Computed values

hybrid DFT (HSE06) gives BeZnGe2As4 [No. 82] (under uniaxial strain of -1% in the [110] direction) a lowest ω_opt(Γ) (< 0 if imaginary) of 90.15 1/cm.